Task: estimate the LAK on r²SCAN geometries result for a Ga atom (bonded to 4 O; 3.52 Å from the defect) at interstitial H (charge -1; as H on metal; nearest metals In at 1.7 Å, Ga at 2.8 Å, Ga at 3.5 Å and Zn at 3.7 Å) in low-density amorphous InGaZnO<sub>4</sub> (4.75 g/cm³) (remark: such values missed their lab check; a learned potential made the glass; usually not the lowest form at this charge).
Answer: gallium-71 quadrupolar coupling C_Q -21.0 MHz